Calculated properties

| Crystal | Space group | System | Functional | Remark | Result |
|---|---|---|---|---|---|
| AsB2N | No. 115 | pressurized to 8 GPa | B3PW91 | - | calculated lowest direct band-gap energy E_dir 1.167 eV |
| ordered Ga0.25Al0.75As0.75Sb0.25 | No. 156 | (0001) biaxial strain, ε = +2.4% | MS2 | - | calculated lowest direct band-gap energy E_dir 0.448 eV |
| Cu2InTa | No. 225 | - | HSE06 hybrid DFT | - | volume 15 A^3/atom |
| ordered Mn2Ga0.5Al0.5 | No. 65 | - | DFT (PBEsol) | - | enthalpy of formation -0.2 eV per atom |
| AsK2NbO6 | No. 225 | - | HSE06 hybrid DFT | - | calculated energy gap 3.4 eV |
| Cl2OS | No. 11 | pressurized to 4 GPa | HSE06+D3(BJ) | - | calculated lowest direct band-gap energy E_dir 4.718 eV |
| Ta2Nb2V2AsP5 | Cm | - | PBEsol+DMFT | - | maximum long-time d-shell magnetic moment in the paramagnetic phase 0.113 μ_B; largest instantaneous d-electron local moment 1.863 μ_B; quasiparticle mass enhancement factor m*/mb 1.131 |
| CdCu2O2Se2Sr2 | No. 139 | - | r2SCAN+rVV10 | - | directional harmonic mean hole mass ⟨1/mh*⟩⁻¹ 0.599 m_e |
| ordered CdS0.25Se0.25Te0.5 | No. 111 | +2.25% [001]/[100] shear strain | r2SCAN meta-GGA | - | calculated energy gap 0.9 eV |
| La3N2 | No. 166 | - | DFT-LDA | - | calculated energy gap 0.0 eV |
| Mg4IrPdGe2 | P-6m2 | - | DFT (PBEsol) | - | K0 97 GPa |
| NbO7Sn2Ta | No. 8 | - | r2SCAN meta-GGA | - | a-axis lattice constant 8.096 angstrom; b 7.027 angstrom; cell parameter along the c axis 5.479 angstrom; calculated density 6.656 g/cm3; mean NN distance 1.934 angstrom; conventional unit-cell parameter β 93.85 deg |
| PdRh | No. 164 | - | LDA (VWN)+SOC | - | DOS within ~0.2 eV of EF 1.890 states/eV per atom; mean Fermi velocity ⟨vF⟩ 2.597 10⁵ m/s |
| Ge6S2Se3Te | P2/m | - | DFT (PBEsol) | without LO-TO splitting | highest optical phonon frequency at Γ 223 1/cm |
| Ga3AlNAs3 | Pm | +0.5% biaxial strain in the (001) plane | DFT (PBEsol) | - | volume 19 A^3/atom |
| ordered In0.375Ga0.625As | No. 156 | - | PET-OMat-S (machine-learned potential) | - | volume 26 A^3/atom |
| Ag2GeHgS2Te2 | No. 5 | uniaxial [010] strain of -4.5%, laterally clamped | DFT-LDA | - | energy difference ΔE with respect to the unstrained lattice 9.566 meV/atom; uniaxial stress (+ tensile, − compressive) -2.552 GPa |
| Na3GaI4 | I4/mmm | - | DFT-LDA | - | directional harmonic mean hole mass ⟨1/mh*⟩⁻¹ 0.267 m_e; Voigt–Reuss–Hill shear modulus 10.63 GPa; Young's modulus (Voigt–Reuss–Hill average) 27.44 GPa; elastic tensor component C11 50.78 GPa; elastic tensor component C12 7.17 GPa; elastic tensor component C13 7.76 GPa |
| Cu2Ga2LaZr | No. 187 | - | PET-MAD-S 1.6 (machine-learned potential) | - | K0 84 GPa |
| β-Al2O5Ti | No. 63 | uniaxial strain ∥ [010]: -2.4% | r2SCAN meta-GGA | - | longest O bond length in the first coordination shell 2.140 angstrom; strain averaged over the two transverse directions 0.555 % |
| MoRuHg | I4mm | - | optB88-vdW | - | DOS within ~0.2 eV of EF 0.787 states/eV per atom; mean Fermi velocity ⟨vF⟩ 3.864 10⁵ m/s |
| Cu2IrZn | No. 123 | - | DFT (PBEsol) | - | volume 12 A^3/atom |
| AlN4Sc2Y | No. 99 | - | MACE-MPA-0 (machine-learned potential) | - | lowest q = 0 optical phonon frequency ν_opt (minus sign if imaginary) -272.5 1/cm |
| CaMg3Se4 | No. 8 | uniaxial strain ∥ [010]: -1.2% | HSE12s | - | calculated energy gap 3.6 eV |
| Cs2PbClI3Br2 | Fmm2 | - | HSE06 hybrid DFT | - | calculated energy gap 0.6 eV |
| ordered Ge0.125Si0.875 | No. 8 | (001) biaxial strain, ε = -2.4% | LC-ωPBE | - | volume 19 A^3/atom |
| InAl4P5 | Cm | - | HSE06 hybrid DFT | - | volume 21 A^3/atom |
| Bi2EuIO4 | No. 123 | - | MACE-MPA-0 (machine-learned potential) | - | enthalpy of formation -1.8 eV per atom |
| Bi3CdN | No. 221 | - | r2SCAN meta-GGA | - | enthalpy of formation 0.6 eV per atom |
| AgC2Cs | No. 131 | - | PBEsol+D3(BJ) | doubtful: it relaxed to a cell whose proportions differ from the given one's by over 8% | volume 27 A^3/atom |
| Fe7N2Zn | No. 139 | - | PBEsol+DMFT | - | maximum long-time d-shell magnetic moment in the paramagnetic phase 2.683 μ_B; largest instantaneous d-electron local moment 2.825 μ_B |
| ordered Mg0.5Zn0.5KH2F | No. 139 | - | r2SCAN+D4 | - | directional harmonic mean hole mass ⟨1/mh*⟩⁻¹ 0.550 m_e; max. Γ phonon freq. (computed cell) 1510 1/cm |